r2SCAN+D3(BJ) predicts that Nb2WSeS5 (Cm) has a formation energy per atom of -1.0 eV/atom.
DFT-PBEsol predicts that neutral antisite Ir on the U sublattice in UIrSn (P-62m) (27-atom host supercell, chemical potentials taken from the elemental phases) has a defect formation enthalpy ΔH_f of 1.2 eV.
DFT-r2SCAN gives the (100) surface of SrMnNiGe2 (I-4m2) (6.2 Å film) (remark: doubtful) an E_vac − E_F of 3.5 eV.
DFT-PBEsol predicts that the (11-20) MnFe3Co3 surface (R3m) (thickness t = 4.9 Å) (remark: doubtful) has a mean nearest-neighbor separation of 2.335 Å, a distance between the top and bottom atomic planes of the slab of 3.900 Å and a closest atom–atom distance of 2.264 Å.
DFT-PBEsol predicts that CePdSb (P63/mmc) has a formation energy per atom of -0.9 eV/atom.
rVV10 predicts that Zr3S2Te4 (P3m1) has an elastic stiffness constant C33 of 41.20 GPa, an elastic stiffness constant C44 of 11.08 GPa and a Poisson's ratio (Voigt–Reuss–Hill average) of 0.252.
DFT-PBEsol gives a (10-10) film of Sc6Zr2Ag (about 15 Å thick (on the ordered crystal's own axes), with Y for the outermost Sc) a calculated electronic band gap of 0.0 eV.
DFT-PBEsol gives the (110) surface of Cd2SnO4 (C2/m) (12.5 Å film) (remark: doubtful: the cells may differ in a second way, such as a distortion that only some of them made, so their differences needn't come from the stated change) a surface energy γ of 0.5 J/m2.
DFT-HSE06 gives CsH4MnO2F4 (C2/c) (remark: doubtful) a calculated widest gap in the density of states around E_F of 3.844 eV.
DFT-PBEsol gives the (11-20) Fe4PtNi3 surface (R3m) (thickness t = 5.1 Å) a mean nearest-neighbor separation of 2.392 Å, a distance between the top and bottom atomic planes of the slab of 4.123 Å and a closest atom–atom distance of 2.341 Å.
DFT-r2SCAN gives the (110) PdAg4Sn surface (C2/m) (thickness t = 7.6 Å) a density of states within about 0.2 eV of the Fermi energy of 0.333 states/eV per atom.
DFT-PBEsol predicts that neutral antisite N on the C sublattice (next to 4 Nb and 1 Ti) in TiNbCN (P-6m2) (cell size N_atoms = 36) has a density of states within about 0.4 eV of the Fermi energy of 0.481 states/eV per atom.
DFT-PBEsol predicts that a neutral Al vacancy in iron monoaluminide (FeAl) (Imma) (cell size N_atoms = 36) has an average outward movement of the atoms coordinating the defect site of -0.053 Å and a displacement d_max of the most displaced host atom of 0.164 Å.
WC predicts that the (11-20) GaAlNP surface (P3m1) (thickness t = 3.5 Å) has an ionization energy of 5.5 eV.
rev-vdW-DF2 gives AgPbI3 (Cmc21) a mean atomic volume of 40 Å^3/atom.
PET-OMat-S (machine-learned potential) predicts that ScHf3Pt2 (Pmc2_1) (remark: without LO-TO splitting) has a maximum zone-center phonon frequency (no LO-TO splitting) of 232 1/cm.
r2SCAN+SOC predicts that a neutral Cd vacancy (next to 1 Se and 3 Te) in ordered Mg0.25Cd0.75Se0.25Te0.75 (P3m1) (32-atom host supercell, chemical potentials taken from the elemental phases) (remark: doubtful: it includes the strain energy of another functional's geometry) has a defect formation enthalpy ΔH_f of 2.8 eV.
rVV10 predicts that Al at the vanadium position in 1T-vanadium disulfide (P-3m1) (11.1% Al-doped) has an a-axis lattice constant of 3.285 Å, a c lattice constant of 5.755 Å, an avg. dopant–NN distance (6 neighbors) of 2.386 Å and a change in average atomic volume of 1.492 %.
HSE03 predicts that HfZr4N (P-1) has a density of states within about 0.4 eV of the Fermi energy of 0.622 states/eV per atom.
DFT-PBEsol predicts that SrYO4 (C2/m) has a formation energy per atom of -2.4 eV/atom.
DFT-r2SCAN predicts that the (110) LaY2In3 surface (P4/mmm) (thickness t = 8.0 Å) has a mean nearest-neighbor separation of 3.263 Å, a distance between the top and bottom atomic planes of the slab of 6.114 Å and a closest atom–atom distance of 3.213 Å.
PBEsol+U gives the (110) face of neptunium dioxide (NpO2) (Fm-3m) (thickness t = 7.5 Å) a highest spin moment of any atom of 3.096 μ_B.
DFT-r2SCAN gives the (100) surface of MnCu4S5 (I-4) (12.1 Å film) a net magnetic moment μ of 0.1 μB/atom.
optB88-vdW gives neutral C in an interstitial position in polonium (Po) (R-3m) (cell size N_atoms = 32) a density of states within about 0.4 eV of the Fermi energy of 0.601 states/eV per atom.